Ti2Rh [I4/mmm]; anisotropic Eliashberg theory in PBEsol; superconducting temperature by anisotropic Eliashberg theory: 0.0 K